First-principles data

Formula & Symmetry & Case & Theory & Remark & Result \\
\hline
MgY$_2$Ni & P4/mmm, #123 & aluminum on the nickel site, doped with 12.5% aluminum & DFT-HSE06 & - & density of states N(E) averaged over approximately E$_F$ ± 0.4 eV 0.559 states/eV per atom \\
TiVRhGa & F-43m, #216 & ruthenium on the rhodium site, sublattice concentration 1/8 & DFT-r2SCAN & - & total magnetic moment per cell 23.04 μ_B; max. atomic spin moment m$_s$ 2.408 μ_B \\
Y2O3 & - & (001) film, about 13 Å thick, with Gd for the outermost Y & PBEsol+SOC & - & IP 3.88 eV \\
Nb$_{12}$SeS$_3$ & Fm-3, #202 & - & DFT-HSE06 & doubtful: it includes the strain energy of another functional's geometry & E$_{mix}$ (ref. Nb$_3$S and Nb$_3$Se, both Pm-3n) 3.606 meV per atom \\
Cd2HgS2Te & I-4m2 & (100) surface, 4.3 Å film & DFT-r2SCAN & - & CBM depth below vacuum 4.09 eV \\
Sr2LaCu9 & C2/m & Zn substituting for Cu (site 3 of 3), 1 in 27 & WC & doubtful: it includes the strain energy of another functional's geometry & ΔE$_{sub}$ -0.28 eV \\
CsPO$_2$H$_2$ & Pnma, #62 & silicon on the phosphorus site, sublattice concentration 1/8 & DFT-HSE06 & - & theoretical largest energy gap near the Fermi level 4.802 eV; theoretical energy gap between occupied and unoccupied states 1.642 eV; total magnetic moment per cell 1 μ_B; max. atomic spin moment m$_s$ 0.253 μ_B \\
Y$_2$Ni$_{12}$P$_7$ & P-6, #174 & sulfur on the phosphorus site (3-fold site), sublattice concentration 1/14 & GAM & doubtful: it includes the strain energy of another functional's geometry & ΔE$_{sub}$ 1.39 eV \\